Calculated properties

Calculations on K₂LaSmS₄ in P2/m with r2SCAN+rVV10 shifted to the HSE06 gap yield a refractive index n for 589 nm light polarised normal to (001) of 2.16, a real part of the refractive index for E ∥ b at 589 nm of 2.31 and a refractive index along the a axis at 589 nm of 2.31.
Calculations on KLiICl in P3m1 with r2SCAN+rVV10 shifted to the HSE06 gap yield a real part of the refractive index at 589 nm with the electric field perpendicular to c of 1.71 and a RI at 589 nm (along c) of 1.67.
Calculations on BiSnF₇ in P2₁/c with r2SCAN shifted to the HSE06 gap yield a refractive index n for 589 nm light polarised normal to (001) of 1.60, a real part of the refractive index for E ∥ b at 589 nm of 1.60 and a refractive index along the a axis at 589 nm of 1.62.
With r2SCAN shifted to the HSE06 gap, we obtain for AlVO4-type AlPO4 in P-1 a principal refractive index at 589 nm (axis inclined 33° to c) of 1.62, a refractive index for 589 nm light polarised at an angle of 49° to the b-axis of 1.64 and a refractive index for 589 nm light polarised at an angle of 41° to the b-axis of 1.65.
With r2SCAN shifted to the HSE06 gap, we obtain for BaCaSi in P4/nmm a real part of the refractive index at 589 nm with the electric field perpendicular to c of 4.17 and a RI at 589 nm (along c) of 5.23.
With r2SCAN+rVV10 shifted to the HSE06 gap, we obtain for C₇HClKNO₄ in P2₁/c a principal refractive index at 589 nm (axis inclined 24° to c) of 1.62, an index of refraction at 35° to the a-axis for a wavelength of 589 nm of 2.23 and a real part of the refractive index for E ∥ b at 589 nm of 2.25.
With r2SCAN+rVV10 shifted to the HSE06 gap, we obtain for HgTeI in C2/m a real part of the refractive index for E ∥ b at 589 nm of 3.25, an index of refraction at 38° to the a-axis for a wavelength of 589 nm of 3.11 and a principal refractive index at 589 nm (axis inclined 45° to c) of 3.93.
Calculations on Ti₃Pt₄Sb₄ in I-42m with r2SCAN shifted to the HSE06 gap yield a real part of the refractive index at 589 nm with the electric field perpendicular to c of 5.51 and a RI at 589 nm (along c) of 5.42.
Calculations on C₁₄H₃₄N₁₂O₁₂S₄ in P-1 with r2SCAN+rVV10 shifted to the HSE06 gap yield a refractive index for 589 nm light polarised at an angle of 38° to the b-axis of 1.53, an index of refraction at 28° to the a-axis for a wavelength of 589 nm of 1.75 and a refractive index for 589 nm light polarised at an angle of 57° to the b-axis of 1.77.
Calculations on TlPbCeBr6 in P-31c with r2SCAN+U shifted to the HSE06 gap yield a real part of the refractive index at 589 nm with the electric field perpendicular to c of 1.85 and a RI at 589 nm (along c) of 1.82.
Calculations on Ni₂Mn₃Cr(PO₄)₆ in P1 with r2SCAN+U shifted to the HSE06 gap yield an index of refraction at 48° to the a-axis for a wavelength of 589 nm of 2.05, a refractive index for 589 nm light polarised at an angle of 56° to the b-axis of 2.25 and a principal refractive index at 589 nm (axis inclined 7° to c) of 2.26.
With r2SCAN shifted to the HSE06 gap with spin–orbit coupling, we obtain for K₃Tl(SeO₃)₂ in P-3 a real part of the refractive index at 589 nm with the electric field perpendicular to c of 1.89 and a RI at 589 nm (along c) of 1.77.